Computed values

crystal & space group & system & functional & remark & static dielectric constant \\
\hline
In2Ga4AlP7 & Imm2 & +2% uniaxial strain along [100], other dimensions held & DFT (PBEsol) & doubtful & 13.2 \\
trigonal BeSrSbH & P3m1, No. 156 & - & r2SCAN meta-GGA & - & 13.2 \\
beta-tellurium trioxide & - & +1.6% equibiaxial strain in (10-10) & r2SCAN meta-GGA & - & 13.1 \\
orthorhombic MgBa₂Sb₂ & Cmc2₁, No. 36 & - & DFT (PBEsol) & doubtful & 17.0 \\
KAl2BiO6 & R3 & at 8 GPa & r2SCAN meta-GGA & doubtful & 12.0 \\
monoclinic SnTiSr₄O₈ & C2/m, No. 12 & - & DFT (PBEsol) & - & 25.9 \\
orthorhombic Mg₃S₂Se & Immm, No. 71 & - & PBEsol+D3(BJ) & - & 14.3 \\
Ag2InBS4 & I-4 & +2% biaxial strain in the (001) plane & DFT (PBEsol) & doubtful & 11.3 \\
orthorhombic ZnCdS₂ & Pmn2₁, No. 31 & - & r2SCAN+D3(BJ) & - & 8.8 \\
monoclinic KGeTaO₅ & C2/c, No. 15 & - & DFT (PBEsol) & - & 24.4 \\
rhombohedral Tl₃SbSe₃ & R3m, No. 160 & - & DFT (PBEsol) & doubtful & 27.8 \\
BaBO3 & P1 & at 1.5 GPa & DFT (PBEsol) & - & 8.5 \\
cubic Li₂PtH₆ (lithium hexahydridoplatinate(IV)) & Fm-3m, No. 225 & +3.6% equibiaxial strain in (001) & r2SCAN meta-GGA & - & 15.8 \\
rhombohedral BiTaNa₂O₆ & R3, No. 146 & +1.6% equibiaxial strain in (0001) & r2SCAN meta-GGA & - & 80.3 \\
monoclinic SnCaK₂GeS₄ & Cm, No. 8 & - & DFT (PBEsol) & doubtful & 20.4 \\
MgAl2Se3S & Cm & - & DFT (PBEsol) & - & 8.2 \\